{"compound": "In2SbI", "system": "free-standing 2D crystal", "method": "GGA-PBEsol", "remark": "doubtful", "electron affinity [eV]": 2.85}
{"compound": "NbMoN2", "space_group": "No. 25", "system": "(001) in-plane biaxial strain of -2.4%", "method": "PET-OMat-S (machine-learned potential)", "volume [Å^3/atom]": 10.3}